{"compound": "amorphous ternary oxide containing gallium and zinc in a mole ratio of 2 to 1", "system": "hydroxyl's O at interstitial H (charge -1; with two electrons trapped on metals)", "method": "HSE06 ΔSCF on r²SCAN geometries", "remark": "a learned potential made the glass; some sites may ionize in a larger cell; some sites aren't minima in HSE06; most sites include a lasting rearrangement of the glass", "O 1s ΔBE spread (1σ over 34 sites) [eV]": 0.53}
{"compound": "amorphous ternary oxide containing indium and gallium in a mole ratio of 3 to 1", "system": "O atom (neighbours In at 2.13 Å (which has 6 O), In at 2.21 Å (6 O), In at 2.31 Å (6 O), In at 2.64 Å (7 O)), pristine, quenched model 8, 1 eV broadening, energies calibrated against the measured ZnO peak", "method": "r²SCAN with a full core hole", "remark": "not checked against measurements; a learned potential made the glass", "σ_peak (O K-edge absorption, 1st of 2 peaks) [Mb]": 1.16, "peak absorption cross section at the oxygen K edge (2nd peak out of 2) [Mb]": 0.82}
{"compound": "originally bare β-Si3N4(10-10) where 2 N were replaced by 3 O at 3.0 per nm²", "system": "recoil ejection of SiO from the surface, collective outward surface-normal recoil of 20.83 eV on SiO with its co-shared ligands, 1 Si-N, 2 Si-O and 1 O-Si substrate bonds, Si 1.04 Å below the highest atom, 1.32 nm² cell, 0 K, one trajectory", "method": "r²SCAN molecular dynamics", "restoring force on the SiO group at t = 83.52 fs [eV/Å]": 1.13, "restoring force on the SiO group at t = 108.26 fs [eV/Å]": 0.37}
{"compound": "m-HfO2", "system": "sulfur–lanthanum complex (S_O–La_Hf), charge 0, spin 1/2, on the O site with 3 Hf at a mean 2.08 Å, about C1 symmetry, nucleus: Hf with 6 O at 2.04 to 2.24 Å and 1 S at 2.45 Å, 2.45 Å from the atom with the most spin", "method": "PBEsol on HSE06 geometries", "remark": "this charge is never the stable one; the isotropic part lacks core polarization", "¹⁷⁷Hf isotropic hyperfine parameter a_iso [MHz]": 7.19, "¹⁷⁷Hf dipolar HFC A_dip (A∥ = A_iso + 2A_dip) [MHz]": 2.80}
{"compound": "B1 MgO", "system": "nitrogen–lithium complex (N_O–Li_Mg), charge +1, spin 1/2, about C1 symmetry, nucleus: N with 1 O at 1.44 Å, 1 Li at 1.90 Å and 3 Mg at 2.01 to 2.32 Å, part of the defect and with the most spin", "method": "PBEsol on HSE06 geometries", "remark": "this charge is never the stable one", "isotropic hyperfine parameter A_iso of ¹⁴N [MHz]": 16.1, "¹⁴N dipolar HFCC A_dip (A∥ = A_iso + 2A_dip) [MHz]": 33.1, "¹⁴N NQCC [MHz]": -8.11, "Voronoi atomic spin population ρ [electrons]": 0.646}
{"compound": "MoN", "space_group": "Pnma", "system": "Sc on Mo's site", "method": "optB86b-vdW on r²SCAN geometries", "remark": "not checked against measurements; the perfect host can distort, which makes this less sure", "heat of solution of scandium (references: bulk Sc and bulk Mo) [eV]": -2.55}
{"compound": "solid Mg(C2H12B2N)2(thf) (C2H12B2N has SMILES [BH3-][N+]([BH3-])(C)C)", "system": "molecular crystal, space group Cc, Z = 2 per primitive cell", "method": "r²SCAN-D4//rev-vdW-DF2", "remark": "the same calculation in rev-vdW-DF2 missed its lab check on differences between like compounds", "molar enthalpy of sublimation at T = 298 K [kJ/mol]": 100.1}
{"compound": "OH-terminated α-Al2O3(0001) with 15.3 bridging OH nm⁻²", "system": "band of the rock of CH3 bonded to Si (4 modes per cell) at the reacting site after the step O-H* + SiMe2(NMe2)2 → O-SiMe2(NMe2)* + HNMe2, A_cell = 1.4 nm²", "method": "rev-vdW-DF2", "remark": "such values missed their lab check in r2SCAN+rVV10; the product may have lower forms", "mean harmonic wavenumber weighted by IR intensity [cm^-1]": 782}